crystal & symmetry & experiment & functional & remark & ΔH_f [eV/atom] \\
\hline
Rb2LiAlH6 & Fm-3m & - & LDA & - & -0.4 \\
BiSbSc₂Se₆ & #8 & - & r2SCAN+rVV10+SOC & doubtful: it includes the strain energy of another functional's geometry & -1.1 \\
KO₂Sm & #166 & - & PBEsol & - & -2.6 \\
Ag₄AuCuTe₈V₂ & #119 & - & PBEsol & - & -0.1 \\
Al₄In₂N₃Sb₃ & #156 & - & PBEsol & - & -0.3 \\
Fe₃HfSb₂Ti & #160 & - & PBEsol & - & -0.5 \\
NSnTi₂ & #194 & - & PBEsol & - & -1.2 \\
Co₃Ge₃Pd₂ & #156 & - & r2SCAN+rVV10 & doubtful & 0.1 \\
LuZr4In & Cmmm & - & r2SCAN+SOC & - & -0.2 \\
Cr₃Ge & #225 & - & MACE-MPA-0 (machine-learned potential) & - & 0.1 \\
AlGaIn₅P₇ & #160 & - & SG4 & doubtful: it includes the strain energy of another functional's geometry & -0.2 \\
1T-TaS2 & P-3m1 & TaS2 (phase not stated): formation enthalpy = -354 kJ/mol, or -1.223 eV/atom (298.15 K) & HSE06+D3(BJ) & doubtful: it includes the strain energy of another functional's geometry & -1.2 \\
Li₂PdSr & #63 & - & MS-B86bl & doubtful: it includes the strain energy of another functional's geometry & -0.3 \\
NbSbSc₂ & #123 & - & MS-B86bl & - & -0.3 \\
TaPt4Se8Te2 & P3m1 & - & HSE06+D3(BJ) & doubtful: it includes the strain energy of another functional's geometry & -0.4 \\
PbPd₆SnZn₄ & #12 & - & r²SCAN & - & -0.4 \\